Formula; System; Method; Remark; Result
amorphous HfO2 with 6.7 F per nm²; "C atom (bonded to 3 H and C; C-C 1.52 Å) of intact adsorbed Ru(EtCp)2, coverage 0.84 per nm²"; r2SCAN ΔSCF on r2SCAN+rVV10 geometries; "not checked against measurements; one small patch, and a learned potential made the glass; the surface is metastable, as it has a lower form"; "core-level C 1s binding-energy shift (relative to C bonded to 3 H and C in gaseous Ru(EtCp)2) -0.27 eV; initial-state part of the C 1s shift (relative to C bonded to 3 H and C in gaseous Ru(EtCp)2) 0.59 eV; final-state (screening) part of the C 1s shift (relative to C bonded to 3 H and C in gaseous Ru(EtCp)2) -0.86 eV"
α-cristobalite SiO2(101) with OSiMe3 and OH coverages of 2.4 and 2.4 nm⁻²; "C atom (in a molecule with no bond to the surface; bonded to 2 C; one of 2 alike) of intact adsorbed 3-hexyne, 0.61 nm⁻² coverage"; PBEsol ΔSCF on r2SCAN+rVV10 geometries; "not checked against measurements; one of several forms of this termination; at best metastable, as a reacted form is lower"; core-level C 1s binding-energy shift (relative to C bonded to 2 C in gaseous hexyne) -0.40 eV
hydroxylated α-Al2O3(0001), with 15.3 bridging OH per nm²; "C atom (in C4H13AlN; bonded to 3 H and N; one of 2 alike) of the adsorbed product of the step O-H* + AlH3(NEtMe2) → O-AlH2(NEtMe2)* + H2, coverage 0.73 per nm²"; r2SCAN ΔSCF on r2SCAN+rVV10 geometries; "not checked against measurements; the product may have lower forms"; "core-level C 1s binding-energy shift (relative to C bonded to 3 H and N in gaseous AlH3(NEtMe2)) -1.81 eV; initial-state part of the C 1s shift (relative to C bonded to 3 H and N in gaseous AlH3(NEtMe2)) -0.94 eV; final-state (screening) part of the C 1s shift (relative to C bonded to 3 H and N in gaseous AlH3(NEtMe2)) -0.87 eV"
(0001)-oriented β-Si3N4 with surface concentrations of 6.0 × 10¹⁴ NH2/cm² and 6.0 × 10¹⁴ NH/cm²; "C atom (in a molecule with no bond to the surface; bonded to N and 3 C; one of 2 alike) of intact adsorbed W(NtBu)2(NMe2)2, 0.67 nm⁻² coverage"; PBEsol ΔSCF on r2SCAN+rVV10 geometries; not checked against measurements; core-level C 1s binding-energy shift (relative to C bonded to N and 3 C in gaseous W(NtBu)2(NMe2)2) -0.81 eV
F-covered Si(100)-p(2×1) with all dimers doubly occupied (one F per dimer Si); "C atom (bonded to 3 H and C; one of 3 alike) of intact adsorbed AlEt3, 0.85 nm⁻² coverage"; HSE06 ΔSCF on r2SCAN+rVV10 geometries; "not checked against measurements; at best metastable, as a reacted form is lower"; ΔBE(C 1s) vs. C bonded to 3 H and C in AlEt3(g) -0.98 eV